crystal & space group & case & theory & μ(Fe) in the lowest-energy state [μB] & defect-induced volume change upon relaxation, lowest-energy state [Å^3] & minimum Fe-Hf distance in the ground state [Å] & minimum Fe-C distance in the ground state [Å] \\
\hline
HfC & #225 & vacancy-mediated iron diffusion, on C's site, paired with a vacancy of C & r2SCAN meta-GGA & 2.35 & 12.2 & 2.45 & 3.19 \\